DD-r2SCANH predicts that SrH2PbO2BrCl (space group Cm) has a calculated minimum direct band gap of 5.669 eV.
r²SCAN predicts that CaSc2SnO6 (space group R3, rhombohedral) (cell parameters taken from CaY2SnO6) has a calculated minimum direct band gap of 3.736 eV.
v2-sregTM gives YSc2AlN4 (space group Cmmm, orthorhombic) (+3.6% (010) biaxial strain, out-of-plane dimension fixed) a calculated minimum direct band gap of 0.481 eV.
evGW0@r2SCAN predicts that Mg3ZnSTe3 (space group R3m, rhombohedral) has a calculated minimum direct band gap of 3.107 eV.
r²SCAN gives Ge2Si (space group P-3m1) (-0.75% biaxial strain in the (0001) plane) a calculated minimum direct band gap of 0.796 eV.
N12-SX gives cristobalite-type AlPO4 (space group I-4, tetragonal) (ε = +2.25% along [100], all other strain components zero) a calculated minimum direct band gap of 7.599 eV, a strain energy E_s of 1.591 meV/atom and a uniaxial normal stress (compression negative) of 1.859 GPa.
DD-RSH-CAM predicts that MgPtO3 (space group Cmcm, orthorhombic) has a calculated minimum direct band gap of 4.507 eV.
rMGGAC predicts that AlBN2 (space group Pm, monoclinic) (ε_[100] = +2%, uniaxial) has a calculated minimum direct band gap of 3.675 eV.
HSE12s predicts that SnSi7 (space group P-4m2, tetragonal) ((001) in-plane biaxial strain of -0.5%) has a calculated minimum direct band gap of 0.859 eV.
MS0 gives enargite-type Cu3PS4 ((010) in-plane biaxial strain of -0.5%) a calculated minimum direct band gap of 1.638 eV.
SCAN0 predicts that AgZn2InSe4 (space group I-42m) has a calculated minimum direct band gap of 2.426 eV.
HISS+SOC gives Hf3S4Se2 (space group P3m1, trigonal) a calculated minimum direct band gap of 2.467 eV.
GW (G0W0 from r2SCAN) predicts that SrCaAl2Si2O8F2 (space group C2, monoclinic) (-2.25% (010) biaxial strain, out-of-plane dimension fixed) has a calculated minimum direct band gap of 8.543 eV.
HSE06 gives Ti2PtS2Se4 (space group P3m1, trigonal) (cell parameters taken from Sn2PtS2Se4) (remark: doubtful) a calculated minimum direct band gap of 0.266 eV.
HSE06 predicts that AgCaAsO4 (space group I-4, tetragonal) has a calculated minimum direct band gap of 3.919 eV.
DD-PBE0 predicts that AlSiSe (space group R-3m, rhombohedral) has a calculated minimum direct band gap of 2.320 eV.